Simulation summary

With DFT-PBEsol, we obtain for Sr2Ca4SeTe5 (#12) (uniaxial [010] strain of +2%) a hole conductivity effective mass (directional harmonic mean) of 0.329 m_e, a strain energy of 2.041 meV per atom and a stress along the uniaxial loading direction (positive for tension) of 1.052 GPa.
Calculations on Cs2PdF3Cl (Amm2) with DFT-PBEsol (remark: doubtful) yield a hole conductivity effective mass (directional harmonic mean) of 2.934 m_e.
With HSE06+D3, we obtain for CS2 (#136) (remark: doubtful) a hole conductivity effective mass (directional harmonic mean) of 1.135 m_e.
Calculations on TiNBr (#166) with r2SCAN+rVV10 yield a hole conductivity effective mass (directional harmonic mean) of 1.098 m_e.
Calculations on C6H4F4Br2N2 (P-1) (on the lattice of C6H4F4I2N2) with rVV10 (remark: doubtful) yield a hole conductivity effective mass (directional harmonic mean) of 2.291 m_e.
With DFT-PBEsol, we obtain for Ge2TeS3 (#5) (uniaxial [010] strain of -0.5%) (remark: doubtful) a hole conductivity effective mass (directional harmonic mean) of 0.859 m_e.
With DFT-r2SCAN, we obtain for Pb3STe2 (#156) a hole conductivity effective mass (directional harmonic mean) of 0.327 m_e.
Calculations on CdMg7S6Se2 (#156) ((0001)-plane biaxial strain: +3%) with DFT-PBEsol yield a hole conductivity effective mass (directional harmonic mean) of 0.708 m_e, a strain energy of 12.02 meV per atom and a mean in-plane stress (negative in compression) of 2.699 GPa.
With r2SCAN+rVV10, we obtain for ZrPt2S4Se2 (#156) a hole conductivity effective mass (directional harmonic mean) of 1.113 m_e and a median optical excitation energy of 2.715 eV.
Calculations on CsNa2AsO4 (#121) with optB88-vdW (remark: doubtful) yield a hole conductivity effective mass (directional harmonic mean) of 1.874 m_e.
Calculations on Mg2LaTaO6 (#148) with N12 (remark: doubtful) yield a hole conductivity effective mass (directional harmonic mean) of 3.174 m_e.
Calculations on α-N (Pa-3) (+0.75% shear strain between [001] and [110]) with HSE06+D3(BJ) (remark: doubtful) yield a hole conductivity effective mass (directional harmonic mean) of 8.596 m_e.
With DFT-r2SCAN, we obtain for Mg2HfGeO6 (#146) (uniaxial [0001] strain of +3.6%) a hole conductivity effective mass (directional harmonic mean) of 1.515 m_e, a strain energy of 9.027 meV per atom and a stress along the uniaxial loading direction (positive for tension) of 8.018 GPa.
Calculations on AgAu3Bi4O8 (#44) with HLE17 yield a hole conductivity effective mass (directional harmonic mean) of 1.895 m_e.
Calculations on Ti2I5Br (Cm) with r2SCAN+rVV10 (remark: doubtful) yield a hole conductivity effective mass (directional harmonic mean) of 4.199 m_e.
With MGGAC, we obtain for C2H8N6NiS2 (P21/c) (at 1 GPa) (remark: doubtful) a hole conductivity effective mass (directional harmonic mean) of 4.731 m_e.